CrPd2Au (P4/mmm, no. 123) by HISS => theoretical electronic band gap 0.00 eV
BaZnO2 (barium zincate) (Pnma, no. 62), (100)-oriented surface, 9.0 Å film by r²SCAN+SOC => theoretical electronic band gap 1.77 eV
Ba2CoB2O6 (C2/m, no. 12), (100)-oriented surface, 8.3 Å film by HSE06 (remark: not the ground state; doubtful) => theoretical electronic band gap 3.92 eV
ordered Cd0.2Zn0.8S0.6Se0.4 (I-4m2, no. 119), (100)-oriented surface, 3.9 Å film by vdW-DF-C09 => theoretical electronic band gap 2.41 eV
K2PdS2 (Cmc2_1, no. 36), (010)-oriented surface, 17.2 Å film by HISS+SOC => theoretical electronic band gap 1.82 eV
KTl2Br3 (Immm, no. 71), (010)-oriented surface, 6.5 Å film by HSE06 => theoretical electronic band gap 4.16 eV
IrIn2O6 (P4_2/mnm, no. 136), (001)-oriented surface, 9.8 Å film by HSE06 => theoretical electronic band gap 1.21 eV
AgCdGaSe3 (Cc, no. 9) by HSE06 => theoretical electronic band gap 0.99 eV
Ra2PbTeO6 (Fm-3m, no. 225), (110)-oriented surface, 12.3 Å film by HISS => theoretical electronic band gap 3.33 eV
SnPbCd2Br4I4 (P-1) by LC-ωPBE => theoretical electronic band gap 7.45 eV
K2CdSnS4 (I-42m, no. 121), (001)-oriented surface, 13.4 Å film by HSE06 => theoretical electronic band gap 1.14 eV; vs lab value: bulk K2CdSnS4 (monoclinic): band gap = 2.2 eV
SnH2F2 (P2_1, no. 4), 2D form, 2 layers by r²SCAN-L => theoretical electronic band gap 4.17 eV
CuCoS2 (R-3m, no. 166), (11-20)-oriented surface, 14.9 Å film by HISS => theoretical electronic band gap 1.70 eV
SrIn2P2 (C2/m, no. 12) by r²SCAN0 => theoretical electronic band gap 1.73 eV
MgCuZn2Se4 (I-42m, no. 121), (100)-oriented surface, 14.0 Å film by HSE06 => theoretical electronic band gap 0.00 eV
TiNbMnRu (F-43m, no. 216), (110)-oriented surface, 8.6 Å film by HISS => theoretical electronic band gap 0.00 eV
LaFeIrSi2 (I-4m2) by BLYP => theoretical electronic band gap 0.00 eV
CaCu2Pd2Zn2 (Imm2, no. 44) by SCAN => theoretical electronic band gap 0.00 eV
Ba3Ag2Sn2 (C2/m), (010) surface, 12.4 Å film by PBEsol => theoretical electronic band gap 0.00 eV
PtGeTe (Pca2_1, no. 29), (010)-oriented surface, 6.3 Å film by HSE06 => theoretical electronic band gap 0.90 eV
HfNb2Si2 (P4/mbm, no. 127), (100)-oriented surface, 13.6 Å film by HISS+SOC => theoretical electronic band gap 0.00 eV
WTiO4, (110) thin film, about 7 Å thick ({100} on the underlying tetragonal axes), with Te for the outermost O by PBEsol+DMFT => theoretical electronic band gap 0.00 eV
YIr3 (C2/m, no. 12), (100)-oriented surface, 4.3 Å film by optPBE-vdW => theoretical electronic band gap 0.00 eV; vs lab value: bulk YIr3 (R-3m): band gap = 0 eV (a metal, no gap)
PdAu12In6 (R-3, no. 148), (0001)-oriented surface, 8.0 Å film by optB88-vdW => theoretical electronic band gap 0.00 eV